Q: What does r²SCAN+rVV10 give for NiSi(010) (Pnma, b < a and b < c) with 14.2 N atoms per nm² adsorbed on the clean surface (1.13 nm^2 surface supercell) (remark: a rebuilt layer, which a real surface needn't reach; from a provisional projection; the starting surface has a lower form)?
A: The ICOHP before modification, averaged over the intact back bonds between Ni and lifted surface Si bound to 3 added N is -2.23 eV and the mean ICOHP per surviving Si–Ni back bond on the modified surface (lifted surface Si bonded to 3 of the added N atoms) is -1.81 eV.